DFT results

We ran DFT (PBEsol) on random substitution of ruthenium by zinc in AlRu [Pm-3m] (6.1 per 100 lattice sites, or 12% of the Ru sites) and found that its shortest distance from Zn to the nearest Zn is 3.01 Å, its shortest distance from Zn to the nearest Ru is 2.76 Å, its shortest distance from Zn to the nearest Al is 2.56 Å, its shortest distance from Ru to the nearest Ru is 2.89 Å, its shortest distance from Ru to the nearest Al is 2.46 Å and its shortest distance from Al to the nearest Al is 2.73 Å.